Simulation summary

Within SevenNet-0 (machine-learned potential), Ca3In2P4 (#58) is found to have a lowest zone-centre optic mode frequency (negative when imaginary) of 38.72 cm⁻¹.